Simulation summary

At the HSEsol level, Al2CuRu [P4/mmm, no. 123] shows a calculated bandgap energy of 0.00 eV. At the MACE-MPA-0 (machine-learned potential) level, CoFe14Mn [I4/mmm, no. 139] shows a cell volume per atom of 11.8 A^3/atom. At the PET-MAD-S 1.6 (machine-learned potential) level, Nb5Sn [Cmmm] shows a formation energy of -0.10 eV per atom. According to PBEsol+SOC, ordered Sn0.125Ge0.625Si0.25 [Pmm2, no. 25] has a calculated bandgap energy of 0.00 eV.